S substituting for I in a sheet of Ca2MnI6 (1 in 24) was studied in vdW-DF-C09 (remark: doubtful), where its EA equals 5.5 eV.
A (100)-oriented surface of tetragonal barium thioaluminate (I422) (t_film = 3.8 Å) was studied in r2SCAN meta-GGA, where its EA equals 2.6 eV.
A (001)-oriented surface of marcasite-type nickel diselenide (t_film = 3.6 Å) was studied in HSE06 hybrid DFT (remark: doubtful), where its EA equals 4.5 eV.
A (110)-oriented surface of orthorhombic Sr2MgSb2 (Cmc2_1) (t_film = 9.2 Å) was studied in HSE06 hybrid DFT, where its EA equals 2.1 eV.
Within r²SCAN+D3(BJ), a two-dimensional crystal of monoclinic Hf2Zr3S7Se3 (Cm) (1 monolayer) is found to have an EA of 5.1 eV.
Within r2SCAN meta-GGA, a (010)-oriented surface of monoclinic Pb3CdSeTe3 (Cm) (t_film = 6.6 Å) is found to have an EA of 4.1 eV.
The (100) surface of NiTaO4 (I41md) (9.8 Å film) was studied in HISS, where its EA equals 7.2 eV.
Within HLE16, the (010) surface of Ba2SiO4 (P21/m) (11.4 Å film) is found to have an EA of 1.8 eV.
Within HISS, a (010)-oriented surface of monoclinic Cd4HgS4Te (Cm) (t_film = 6.3 Å) is found to have an EA of 3.7 eV.
A (11-20)-oriented surface of rhombohedral Rb4SeTe (R-3m) (t_film = 11.6 Å) was studied in TM, where its EA equals 1.8 eV.
Within rev-vdW-DF2, a two-dimensional crystal of trigonal PbClI (P3m1) (1 monolayer) (remark: doubtful) is found to have an EA of 3.9 eV.
Within DFT-LDA, a sheet of Hf2SSe3 (P21/m) (1 layer) is found to have an EA of 5.3 eV.